DFT results

* Am3LaMn4O12 in Pm, monoclinic: r2SCAN+U shortest Mn–O bond length 1.91 Å, shortest Am–O bond length 2.34 Å, shortest La–O bond length 2.42 Å
* BaLa2O5Ti in Immm, orthorhombic: r2SCAN+U shortest Ti–O bond length 2.01 Å, shortest La–O bond length 2.43 Å, shortest Ba–O bond length 3.00 Å
* AuLaMgZn2 in Imm2, orthorhombic: r2SCAN distance between nearest zinc atoms 2.64 Å, shortest Au–Zn bond length 2.65 Å, shortest Mg–Zn bond length 2.71 Å, shortest La–Au bond length 3.23 Å
* Y3Si2O8Cl in Pnma: r2SCAN shortest Si–O bond length 1.61 Å, shortest Y–O bond length 2.21 Å, shortest Y–Cl bond length 2.79 Å
* Ba3LuIr2O9 in P63/mmc: r2SCAN shortest Ir–O bond length 1.96 Å, shortest Lu–O bond length 2.16 Å, shortest Ba–O bond length 2.90 Å
* Pt2Si2Zn in C2/m, monoclinic: r2SCAN distance between nearest silicon atoms 2.39 Å, shortest Pt–Si bond length 2.43 Å, shortest Pt–Zn bond length 2.65 Å
* La3Ge6N11 in P4bm: r2SCAN shortest Ge–N bond length 1.79 Å, shortest La–N bond length 2.47 Å
* LaNiO6SrTa in F-43m, cubic: r2SCAN+U shortest Ta–O bond length 1.96 Å, shortest Ni–O bond length 2.01 Å, shortest La–O bond length 2.81 Å, shortest Sr–O bond length 2.81 Å
* C8H10O2 in P2_1/c, monoclinic: r2SCAN+rVV10 shortest H–O bond length 1.01 Å, shortest C–H bond length 1.09 Å, shortest C–O bond length 1.23 Å, distance between nearest carbon atoms 1.33 Å
* Ca2Rh3Si5 in C2/c, monoclinic: r2SCAN shortest Rh–Si bond length 2.38 Å, shortest Ca–Si bond length 3.00 Å
* NbO6RbU in Imma, orthorhombic: r2SCAN shortest Nb–O bond length 1.95 Å, shortest U–O bond length 2.05 Å, shortest Rb–O bond length 3.18 Å
* CuMg14Ti in Amm2, orthorhombic: r2SCAN shortest Mg–Cu bond length 2.92 Å, distance between nearest magnesium atoms 2.96 Å, shortest Mg–Ti bond length 3.00 Å